[GGA-PBE] GaAlAsSb (space group R3m): lattice parameter a = 4.223 Å, lattice parameter c = 20.75 Å
[GGA-PBEsol] kesterite-type copper zinc tin sulphide, In dopant on a Sn site, on 1 of 4 sublattice sites: lattice parameter a = 5.362 Å, lattice parameter c = 10.81 Å, average distance from the dopant site to its 4 nearest neighbors = 2.465 Å, ΔV/V (per-atom volumes) = -0.073 %
[GGA-PBE] Fe6PtNi (space group Fm-3m): lattice parameter a = 7.345 Å
[rVV10] ZrSSe (space group Cm): lattice parameter a = 12.07 Å, unit-cell parameter b = 7.525 Å, lattice parameter c = 6.512 Å, density ρ = 4.544 g/cm³, ⟨dNN⟩ = 2.625 Å, lattice parameter β (conventional cell) = 90.42 degrees
[GGA-PBE] Ga3PAs2 (space group P3m1), Se dopant on a P site, biaxial ε∥ = +0.5% in (0001) ({111} in cubic indices), 1/4 substitution: lattice parameter a = 4.025 Å, lattice parameter c = 9.887 Å, average distance from the dopant site to its 4 nearest neighbors = 2.596 Å, ΔV/V (per-atom volumes) = 1.072 %
[GGA-PBE] Ge7C (space group P-43m): lattice parameter a = 5.486 Å
[PBE+D3(BJ)] VSnSe4 (space group C2/m): lattice parameter a = 12.90 Å, unit-cell parameter b = 3.563 Å, lattice parameter c = 6.673 Å, density ρ = 6.027 g/cm³, ⟨dNN⟩ = 2.541 Å, lattice parameter β (conventional cell) = 119.3 degrees
[GGA-PBEsol] ZrV2 (space group I4_1/amd), Hf dopant on a Zr site, biaxial ε∥ = -1.2% on (001), doping level 1/8: lattice parameter a = 5.068 Å, lattice parameter c = 7.397 Å, average distance from the dopant site to its 16 nearest neighbors = 3.022 Å, ΔV/V (per-atom volumes) = -0.156 %